{"compound": "rhombohedral MgSe (magnesium selenide)", "space_group": "R3m", "method": "r2SCAN+rVV10", "energy separation ΔE to the next valence band [eV]": 0.00}